Calculated properties

r²SCAN run on MnP-type MoAs, under biaxial strain of +2% in the (001) plane finished: a = 6.159 Å, unit-cell parameter b = 3.448 Å, lattice constant c = 6.263 Å, mass density = 8.533 g cm⁻³, ⟨dNN⟩ = 2.548 Å, min. Mo–1NN distance = 2.548 Å